HSE06@PBE run on NaBiSeTe (space group #156) finished: calculated energy band gap = 1.66 eV
PET-OMat-S (machine-learned potential) run on Pb2ZrTiO6 (space group #123), pressure: 2.5 GPa finished: cell volume per atom = 13.4 Å³ per atom